Simulation summary

tetragonal Ir2NbPt in P4/mmm
functional: HSE06 hybrid DFT
calculated VBM–CBM gap: 0.00 eV

tetragonal AsB2Sb in P-4m2
functional: evGW0@PBEsol
calculated VBM–CBM gap: 1.33 eV